Calculated properties

With r²SCAN+rVV10, we obtain for the reaction O-H* + Ru(PhEt)(Et-chd) → O-Ru(PhEt)(Et-chd·H)* (Ru(PhEt)(Et-chd) = (1-ethyl-1,4-cyclohexadiene)(ethylbenzene)ruthenium) on α-cristobalite SiO2(101) surface with a single-silanol density of 4.9 nm⁻² (1.63 nm² periodic slab model) (remark: not checked against measurements) a ΔE_rxn (separated reactants → adsorbed products) of -0.63 eV.
With rev-vdW-DF2//r²SCAN+rVV10, we obtain for the reaction Ru(C5H5)* + H2 → RuH(C5H5)* + H* (with that H on an atom that held the fragment) on β-Si3N4(0001) with 6.0 OH and 6.0 NH per nm², carrying the product of O-H* + RuCp2 → O-Ru(C5H5)* + CpH (1.50 nm² periodic slab model) (remark: not checked against measurements; a higher saddle may lie on the way; an unconfirmed saddle; the slab has a lower form) an activation barrier from the adsorbed state of 1.05 eV and a saddle-point energy relative to the isolated reactants of 0.55 eV.
Calculations on the reaction HfCl4 → HfCl3* + Cl* at a full inhibitor layer of phenol (bound by phenol → C6H5O* + ½ H2; 2.7 per nm²), less one molecule per cell, on clean W(110) (1.48 nm² supercell, gas pressure 10 Pa) with transition-state theory on rev-vdW-DF2//r²SCAN+rVV10 (remark: not checked against measurements; the product can fall back, so it assumes a further step that takes 1 s; with estimated vibrations) yield a common logarithm of the net per-site reaction rate in s⁻¹ at 150 °C, competition from other reactions ignored of -5.7, a common logarithm of the net per-site reaction rate in s⁻¹ at 250 °C, competition from other reactions ignored of -4.5 and a common logarithm of the net per-site reaction rate in s⁻¹ at 350 °C, competition from other reactions ignored of -3.7.
With r²SCAN+rVV10, we obtain for the reaction C12H28NSi* → CH2* + C11H26NSi* at a full inhibitor layer of (dimethylamino)dimethyl(octyl)silane (bound by SiMe2(nOct)(NMe2) → SiC12H28N* + ½ H2; 1.9 per nm²) on clean Ru(0001) (1.57 nm² periodic slab model) (remark: some of the layer's molecules broke further as it was packed; the reference surface relaxed to a lower form) a Si–C separation at the saddle point for the bond that breaks of 2.10 Å, a TS imaginary frequency (lower bound) of 124 cm⁻¹ and a zero-point energy correction to the activation energy of -0.04 eV.
Calculations on the reaction O-H* + Hf(NMe2)4 → O-Hf(NMe2)3* + HNMe2 (Hf(NMe2)4 = tetrakis(dimethylamido)hafnium) at a full inhibitor layer of CF3C2H4SH (bound by CF3C2H4SH + OH* → C3H4SF3* + H2O; 3.3 per nm²) on amorphous HfO2 with 6.7×10¹⁴ OH/cm² (1.19 nm² periodic slab model) with HSE06-D3(BJ)//r²SCAN+rVV10 (remark: not checked against measurements; one patch of a glass that a learned potential made) yield a ΔE_rxn (separated reactants → adsorbed products) of -0.26 eV.
With transition-state theory on r²SCAN+rVV10, we obtain for bis(tert-butylimido)bis(dimethylamido)molybdenum adsorbed on TiN(111) with θ(O) = 1 at the next N sites and θ(H) = 1/3 on top of the O (1.62 nm² periodic slab model) (remark: not checked against measurements) an Arrhenius activation energy for molecular desorption (250 °C) of 1.36 eV, a log10 of the prefactor of molecular desorption in s⁻¹ at 250 °C of 20.4, a log10[k_des,mol (s⁻¹)] at 150 °C of 4.2, a log10[k_des,mol (s⁻¹)] at 250 °C of 7.3, a log10[k_des,mol (s⁻¹)] at 350 °C of 9.4 and a log10[k_des,mol (s⁻¹)] at 450 °C of 10.9.
With transition-state theory on r²SCAN+rVV10, we obtain for the reaction O-H* + Ru(dmpd)2 → O-Ru(dmpd)* + Hdmpd (Ru(dmpd)2 = bis(2,4-dimethylpentadienyl)ruthenium) on amorphous Al2O3 with 7.2×10¹⁴ OH/cm² (2.22 nm² supercell, gas pressure 10 Pa) (remark: this method missed its lab check on sticking probabilities; a lower path may exist; one patch of a glass that a learned potential made; the saddle may be that of another motion; the slab has a lower form) an Arrhenius activation energy of the reaction from the adsorbed state at 250 °C of 1.26 eV, a log10 of the prefactor of the reaction from the adsorbed state in s⁻¹ at 250 °C of 11.9, a log k (base 10, k in s⁻¹) for the surface reaction from the adsorbed state at 250 °C of -0.2, a decadic logarithm of the reverse reaction rate constant, k in s⁻¹, at 250 °C of 8.1 and a log10 of the reactive sticking probability at 250 °C of -8.0.
With transition-state theory on rev-vdW-DF2//r²SCAN+rVV10, we obtain for the reaction [C6H5N]H* + AlH3(NMe3) → [C6H5N]AlH2(NMe3)* + H2 (AlH3(NMe3) = trihydrido(trimethylamine)aluminium) at a full inhibitor layer of aniline (bound by aniline → C6H6N* + ½ H2; 5.4 per nm²) on clean Cu(111) (1.48 nm² supercell, gas pressure 10 Pa) (remark: not checked against measurements; from a constrained structure, not a true saddle; the final products' energy is unknown; with estimated vibrations) a common logarithm of the net per-site reaction rate in s⁻¹ at 150 °C, competition from other reactions ignored of -50.0, a common logarithm of the net per-site reaction rate in s⁻¹ at 250 °C, competition from other reactions ignored of -40.4 and a common logarithm of the net per-site reaction rate in s⁻¹ at 350 °C, competition from other reactions ignored of -33.9.
With optB88-vdW//r²SCAN+rVV10, we obtain for MoF6 adsorbed on a full inhibitor layer of butylphosphonic acid (bound by BuPO3H2 → PC4H10O3* + ½ H2; 5.9 per nm²), less one molecule per cell, on clean Mo(110) (1.54 nm² periodic slab model) (remark: not checked against measurements; the adsorbed precursor is ionized, so this holds only at about one per cell; the reference layer relaxed to a lower form) an energy change on adsorption of the intact molecule (negative if bound) of -2.00 eV.
Calculations on the reaction Si-H* + MoO2Cl2 → Si-Cl* + MoHO2Cl on Si(110), with one H on each top Si atom (1.25 nm² cell, gas at 10 Pa) with transition-state theory on HSE06-D3(BJ)//r²SCAN+rVV10 (remark: r2SCAN+rVV10 missed its lab check on sticking probabilities) yield an Arrhenius activation energy of the reaction from the adsorbed state at 250 °C of 1.23 eV, a log k (base 10, k in s⁻¹) for the surface reaction from the adsorbed state at 250 °C of 0.0, a decadic logarithm of the reverse reaction rate constant, k in s⁻¹, at 250 °C of 3.4 and a log10 of the reactive sticking probability at 250 °C of -12.4.
Calculations on 3-hexyne adsorbed on disordered RuO2 layer on Ru(0001), with 3.8 OH per nm² (a model of ruthenium's native oxide) (1.57 nm² periodic slab model) with r²SCAN+rVV10 (remark: not checked against measurements; one patch of a glass that a learned potential made) yield an energy change on adsorption of the intact molecule (negative if bound) of -1.39 eV.
Calculations on the reaction [C6H5N]H* + MoO2Cl2 → [C6H5N]MoO2Cl* + HCl at a full inhibitor layer of aniline (bound by aniline → C6H6N* + ½ H2; 3.9 per nm²) on pristine cubic TaN(100), distorted (1.54 nm² supercell, gas pressure 10 Pa) with transition-state theory on optB88-vdW//r²SCAN+rVV10 (remark: not checked against measurements; from a constrained structure, not a true saddle; its electronic state is in doubt; the adsorbed precursor is ionized, so this holds only at about one per cell; the ideal slab's distortion is peculiar to this cell; with estimated vibrations) yield a log k (base 10, k in s⁻¹) for the surface reaction from the adsorbed state at 400 °C of -10.6.